The ruthenium interstitial (Ruᵢ) in cubic boron arsenide [F4̄3m] (most stable configuration on the diffusion path) was studied in hybrid DFT (HSE06) (remark: not checked against measurements), where its one third of the trace of the isotropic elastic dipole tensor, Tr(P)/3, in the 0 charge state (positive if the defect expands the lattice) equals 14.2 eV. Within HSEsol, a gallium-on-antimony antisite defect (Ga_Sb) in zinc blende gallium antimonide (ground-state configuration in each charge state) (remark: not checked against measurements) is found to have a principal value of the isotropic elastic dipole tensor, P, for q = -2 and EF = E_VBM (positive = expansive) of -2.9 eV. Interstitial Be in zinc-blende ZnS [F-43m] (in the lowest form on its migration path) was studied in hybrid DFT (HSE06) (remark: not checked against measurements), where its principal value of the isotropic elastic dipole tensor, P, for q = +2 and EF = E_VBM (positive = expansive) equals 8.7 eV. A lithium dopant on a zirconium site (Li_Zr) in cubic zirconium nitride was studied in DFT (r2SCAN) (remark: not checked against measurements), where its isotropic elastic dipole (positive for lattice expansion) equals -5.5 eV. Within DFT (r2SCAN), a gold dopant on a silicon site (Au_Si) in zinc blende silicon carbide (ground-state configuration in each charge state) (remark: the spin is unsure; not checked against measurements) is found to have a one third of the trace of the isotropic elastic dipole tensor, Tr(P)/3, in the 0 charge state (positive if the defect expands the lattice) of 12.4 eV. An iron dopant on a tantalum site (Fe_Ta) in rock salt tantalum carbide was studied in DFT (PBEsol) (remark: not checked against measurements), where its isotropic elastic dipole (positive for lattice expansion) equals -5.4 eV. The vanadium interstitial in zinc blende gallium phosphide (most stable configuration on the diffusion path) was studied in DFT (PBEsol) (remark: not checked against measurements), where its one third of the trace of the isotropic elastic dipole tensor, Tr(P)/3, in the 0 charge state (positive if the defect expands the lattice) equals 3.8 eV. Within DFT (r2SCAN), Sn on Al's site in zinc-blende AlAs [F-43m] (in its lowest form at each charge) (remark: not checked against measurements) is found to have a principal value of the isotropic elastic dipole tensor, P, for q = +1 and EF = E_VBM (positive = expansive) of 4.7 eV. A technetium dopant on an indium site (Tc_In) in ZB indium phosphide (ground-state configuration in each charge state) was studied in DD-r2SCAN, where its principal value of the isotropic elastic dipole tensor, P, for q = +2 and EF = E_VBM (positive = expansive) equals -3.3 eV. The sodium interstitial (Naᵢ) in zinc blende ZnSe [F4̄3m] (most stable configuration on the diffusion path) was studied in DFT (PBEsol) (remark: not checked against measurements), where its principal value of the isotropic elastic dipole tensor, P, for q = +1 and EF = E_VBM (positive = expansive) equals 7.2 eV.